formula	system	theory	remark	infrared intensity (per cell, field normal to the surface) [km/mol]
pristine Ru(0001) slab	band of the antisymmetric deformation of CH3 bonded to N (the lower in wavenumber of 2 such; 2 modes per cell) at the reacting site after the step Ti(NMe2)4 → Ti(NMe2)3* + NMe2*, computational cell 1.0 nm² in area	PBEsol	not checked against measurements; the product may have lower forms	0.6
2×2 adatom structure of clean Si(111)	band of the umbrella of CH3 bonded to Si (one mode per cell) at the reacting site after the step SiH3CH3(g) → SiH2CH3* + H* (at an adatom and the nearest rest atom (bare Si and bare Si)), computational cell 1.5 nm² in area	r2SCAN+rVV10	not checked against measurements; the product may have lower forms	1.8